ordered Cd$_{0.5}$Zn$_{0.5}$S in P$\bar{4}$m2, #115, neutral O interstitial defect, vs. pure elements, 32 atoms/cell by r2SCAN+D4 => formation energy 0.16 eV
Hf$_2$ZrTiO$_8$ in P$\bar{4}$2m, #111, substitutional Nb impurity at the Ti site, site fraction 1/4 by rev-vdW-DF2 (remark: doubtful: it includes the strain energy of another functional's geometry) => substitution energy 2.63 eV
ilmenite-type zinc metastannate (10$\bar{1}$1) surface in R$\bar{3}$, #148, film 13.1 angstroms in thickness by r2SCAN+D3(BJ)-ATM => surface energy 2.04 J/m2
HfZrBi (110) surface in I4mm, #107, film 7.9 angstroms in thickness by HSE06 => density of states within about 0.2 eV of the Fermi level 0.827 states/eV per atom
Zr$_4$SnPN$_2$ (11$\bar{2}$0) surface in P$\bar{6}$m2, #187, film 8.3 angstroms in thickness by r2SCAN+rVV10 => surface energy 1.96 J/m2
Na$_2$TiO$_3$ (001) surface in C2/c, #15, film 7.5 angstroms in thickness by PBEsol+U => computed smallest direct gap 3.608 eV
In3Se2S2 in Imma by rSCAN (remark: doubtful: it includes the strain energy of another functional's geometry) => formation energy -0.63 eV/atom
YSc$_2$N$_3$ in P$\bar{3}$m1, #164, substitutional Zr impurity at the Sc site, site fraction 1/8 by SevenNet-0 (machine-learned potential) => substitution energy 0.08 eV
FeCo$_2$Pt$_3$Ni$_2$ in P4mm, #99 by PBEsol => elastic constant C13 214.8 GPa, elastic constant C33 278.9 GPa, elastic constant C44 126.3 GPa, largest spin moment on one atom 2.744 μB, Poisson's ratio (Hill average) 0.333, longitudinal speed of sound in a polycrystal 4.988 km/s
Y3Sc2InN6 in C2/m, Hf substituting for Y (site 1 of 2), 1 in 9 by r²SCAN => substitution energy -0.56 eV
YAg$_7$Al$_5$ in C2, #5, substitutional Ga impurity at the Al site (next to 6 Ag and 4 Al), site fraction 1/10 by HSE06 => density of states within about 0.4 eV of the Fermi level 0.245 states/eV per atom
Cs$_2$HfCl$_4$Br$_2$ (100) surface in C2/m, #12, film 6.4 angstroms in thickness by HSE06 => mean distance to the nearest neighbour 2.733 Å, distance between the film's outermost nuclei 4.241 Å, shortest distance between two atoms 2.469 Å
low-temperature orthorhombic sodium cyanide (001) surface in Pmmn, #59, film 9.7 angstroms in thickness by HISS => electron affinity 1.78 eV
Mg$_4$Pt$_2$PdAg (11$\bar{2}$0) surface in R$\bar{3}$m, #166, film 9.0 angstroms in thickness by PBEsol => density of states within about 0.2 eV of the Fermi level 0.362 states/eV per atom
BaAu2SnS4 in I222 by HSE06 => electron effective mass 0.38 m_e
Hg$_2$Zn$_2$SeTe$_3$ in P3m1, #156, neutral Zn-site vacancy (site 2 of 2), vs. pure elements, 32 atoms/cell by N12 (remark: doubtful: it includes the strain energy of another functional's geometry) => formation energy 2.11 eV
Ca2MgAu3Al4 in C222, Ga substituting for Al (site 1 of 3), 1 in 12 by vdW-DF-cx => density of states within about 0.4 eV of the Fermi level 0.490 states/eV per atom
Zr2GaSe4 in P2/m by r²SCAN => density of states within about 0.4 eV of the Fermi level 0.331 states/eV per atom
Ca2Pt2SiGe5 in Amm2 by r²SCAN => computed band gap 0.00 eV
HfZrMoS$_6$ in P312, #149 by PBEsol => computed band gap 0.00 eV
SnSi$_6$C in Cm, #8 by PET-OMat-S (machine-learned potential) (remark: without LO-TO splitting) => highest zone-center phonon 721 cm-1
Ag$_4$Cu$_3$ (100) surface in I4mm, #107, film 7.1 angstroms in thickness by LDA (remark: doubtful) => density of states within about 0.2 eV of the Fermi level 0.319 states/eV per atom
Fr$_2$SnI$_4$, (100)-oriented slab, ~12 Å thick, indexed on the ordered crystal's axes by PBEsol => ionization potential 4.63 eV
RbBS$_3$ (001) surface in P2$_1$/c, #14, film 5.6 angstroms in thickness by HISS => ionization potential 5.73 eV
hexagonal tungsten carbide in P$\bar{6}$m2, #187, substitutional vanadium impurity at the W site, site fraction 1/18 by SevenNet-0 (machine-learned potential) => substitution energy -0.78 eV
Tl$_2$MnSiSe$_4$ (100) surface in I$\bar{4}$2m, #121, film 4.0 angstroms in thickness by HSE06 (remark: not the ground state) => surface energy 0.19 J/m2
Zr$_2$PtGa$_2$ (100) surface in P4/mbm, #127, film 13.0 angstroms in thickness by MACE-MPA-0 (machine-learned potential) => surface energy 1.64 J/m2
Hf$_5$IrGa$_2$ in Fmmm, #69, neutral Xe interstitial defect, supercell of 32 atoms by r2SCAN+SOC => density of states within about 0.4 eV of the Fermi level 0.794 states/eV per atom
BaPbTiNbO$_6$ in I4/mmm, #139 by MACE-MPA-0 (machine-learned potential) => volume 13.6 Å³/atom
Sc$_5$ZrAu$_4$ (110) surface in P4/mmm, #123, film 4.7 angstroms in thickness by r²SCAN => work function 3.55 eV
HgZnSeTe in Pmn2$_1$, #31 by r²SCAN => volume 28.5 Å³/atom
Ti$_2$Ru$_3$Sb$_2$ in R3m, #160, neutral Ti-on-Ru antisite defect (site 2 of 3), supercell of 28 atoms by PBEsol (remark: doubtful: the cell isn't fully relaxed) => net spin moment of the cell 2.246 μB, largest spin moment on one atom 0.841 μB